CoAl (space group Pm-3m), in biaxial tension in (100), equal strains in the plane, free along its normal by DFT-r2SCAN (remark: run without spin, though a magnetic state lies lower at the highest stress; past the first instability in r2SCAN) → separation r(Co–Co) of the neighboring atoms pulled apart most when biaxially strained by 18% 3.327 Å, separation r(Co–Co) of the neighboring atoms pulled apart most when biaxially strained by 20% 3.384 Å, separation r(Co–Co) of the neighboring atoms pulled apart most when biaxially strained by 22% 3.440 Å, separation r(Co–Co) of the neighboring atoms pulled apart most when biaxially strained by 24% 3.497 Å
clean Ni(111) surface, surface Ni atom (bonded to H and 9 Ni, and to Si of the adsorbate; 0.1 Å above the adsorbate-free surface's top heavy atom; one of 3 alike) beside the adsorbed product of the step SiH4 → SiH3* + H*, coverage 1.20 per nm² by r2SCAN+rVV10 (remark: the product may have lower forms) → bond distance R(Ni–H) 1.57 Å, length of the shortest nickel–nickel bond 2.41 Å, d_max(Ni–Ni) 2.59 Å, Ni–Si bond length to the adsorbate 2.21 Å
O diffusion along the metastable form of the coincidence interface of Mo(110) with two sheets of graphene, matched at 16:22 surface cells, rotated by 6.2°, graphene strained by -0.1% and -2.6% by r2SCAN+rVV10 (remark: the same calculation in r2SCAN missed its lab check; an idealized interface; some host atoms leave their sites in the lowest form; the clean interface may be only metastable) → barrier to interstitial diffusion of O along [-111] 1.83 eV, barrier to interstitial diffusion of O along [1-12] 1.83 eV
SiBrCl* on ScSi(010) (Sc/Si termination, cell with c < a < b) by rev-vdW-DF2 (remark: some starts fell apart, so it may be short-lived) → net Bader charge of the adsorbate -1.48 e, work function shift on adsorption at 1 adsorbate per 1.16 nm² 0.91 eV, highest harmonic wavenumber of the adsorbate 241 cm⁻¹
Ni(tmeda)(C2H4)Cl adsorbed on Al-terminated Ni2Al3(10-11), tmeda: tetramethylethylenediamine by r2SCAN+rVV10//rev-vdW-DF2 (remark: the same calculation in rev-vdW-DF2 missed its lab check; some starts fell apart, so it may be short-lived) → energy of formation from Ni(s), CH4(g), NH3(g), HCl(g) and H2(g) 5.22 eV
amorphous 3:2:1 indium-gallium-zinc oxide, O atom (bonded to 4 In; 3.26 Å from the defect) at interstitial H (charge -1; as a hydroxyl; nearest metals In at 2.6 Å, Ga at 2.6 Å, In at 2.6 Å, In at 2.6 Å and Ga at 2.9 Å) by DFT-r2SCAN (remark: not checked against measurements; a learned potential made the glass; it may ionize in a larger cell; metals trap two of the electrons, and in HSE06 such forms are almost never as stable as charge +1; without the cell's charged background, about 0.2 eV higher per unit of positive charge; with the core hole its sign may differ) → O 1s BE shift (initial state only) vs. mean O BE of the defect-free film -0.01 eV, defect-induced initial-state shift in the O 1s binding energy of the same atom 0.07 eV
orthorhombic NiSi (space group Pnma), O in an interstitial position (O(i)), another low site, O next to 2 Si and 1 Ni, 1.32 Å from the nearest ideal Si site by RPBE on rescaled r2SCAN geometries (remark: not checked against measurements) → ZPE-uncorrected site energy measured from the r2SCAN-preferred oxygen site (coordination of 1 Si and 3 Ni) 0.04 eV
antipolar Pbca-ZrO2 with 6.25% of the host cations replaced by indium and 1.56% of the oxygen sites left vacant to compensate, clamped to the polar phase's (001) plane at -2% biaxial strain, in its own lowest orientation, one quasi-random Zr30In2O63 cell by r2SCAN+rVV10 (remark: not checked against measurements) → relative energy (polar Pca2_1 film = 0) -42.4 meV per formula unit